First-principles data

Compound; Symmetry; System; Method; Remark; Result
sapphire (alumina); -; nearest-neighbor V_O–V_O pair, charge 0, atom: O with 4 Al at 1.85 to 1.99 Å, 2.5 Å from the defect; r²SCAN; the vacancy's electrons may be shared out unevenly; "net Bader charge on O in the ground state -1.71 e; O Bader charge variation ΔQ with respect to the perfect lattice -0.04 e"
monoclinic hafnium oxide; P2_1/c, monoclinic; nearest-neighbor O_i–Sn_Hf pair, in the q = +2 charge state; r²SCAN; -; "net Bader charge of one oxygen atom located 1.3 Å from the centre of the defect -0.67 e; net Bader charge of one oxygen atom located 1.5 Å from the centre of the defect -0.15 e; net Bader charge of one oxygen atom located 1.6 Å from the centre of the defect -1.26 e; net Bader charge of one oxygen atom located 2.1 Å from the centre of the defect -1.33 e; net Bader charge of one oxygen atom located 2.4 Å from the centre of the defect -1.28 e; net Bader charge of one hafnium atom located 2.6 Å from the centre of the defect 2.62 e"
dehydrated a-SiO2 surface carrying free OH groups (1.4 per nm²) alongside strained, exposed Si atoms; -; "surface O atom (bonded to H and Si, and to Hf of the adsorbate; 0.2 Å above the adsorbate-free surface's top heavy atom) beside reacted HfF4 (split into F2Hf (on O) and 2 × F (on Si)), θ = 0.69 nm⁻²"; r²SCAN on r²SCAN+rVV10 geometries; "one small patch, and a learned potential made the glass; the surface is metastable, as it has a lower form; other products may be lower"; "O Bader charge (ground state) -1.45 e; final-state partial charge on O from Bader analysis, including the charge of the core hole -0.86 e"
InGaZnO4 (amorphous, 6.9 surface OH per nm²); -; "surface O atom (bonded to 2 Zn, and to Zr of the adsorbate; 0.2 Å below the adsorbate-free surface's top heavy atom) beside the adsorbed product of the step O-ZrCl3* + H2O → O-ZrCl2(OH)* + HCl (earlier: ZrCl4 binds at O-H and loses Cl as HCl), θ = 0.86 nm⁻²"; r²SCAN on r²SCAN+rVV10 geometries; "one small patch, and a learned potential made the glass; the surface is metastable, as it has a lower form; the product may have lower forms"; "O Bader charge (ground state) -1.25 e; final-state partial charge on O from Bader analysis, including the charge of the core hole -0.78 e"
H-terminated Si(100)-(2×1) (one H per dimer atom); -; "O atom (in C3CoNO4; bonded to C; one of 3 alike) of reacted Co(CO)3(NO) (inserted into a surface Si-Si bond), θ = 0.85 nm⁻²"; r²SCAN on r²SCAN+rVV10 geometries; "other products may be lower; less sure, as electrons probably drifted into a level that the hole pulls down"; "final-state partial charge on O from Bader analysis, including the charge of the core hole -0.68 e; adsorbate Bader electron gain in the core-hole state (overstates charge transfer) 0.34"
one additional O atom incorporated in an amorphous Ru37Ta37N26 matrix; -; in one cell, at the most stable site, with nearby atoms Ru 2.04, Ta 2.05, Ta 2.11, Ta 2.12 Å away; r²SCAN; a learned potential made the glass; "net Bader charge of the oxygen atom -1.24 e; rough estimate of the partial volume of oxygen 5.4 Å3; largest displacement of any host atom (here Ru) 0.65 Å"
clean MgO(100); -; "surface O atom (bonded to 5 Mg, and to O of the adsorbate; 0.1 Å below the adsorbate-free surface's top heavy atom) beside adsorbed atomic O, θ = 0.71 nm⁻²"; r²SCAN on r²SCAN+rVV10 geometries; -; O Bader charge (ground state) -0.99 e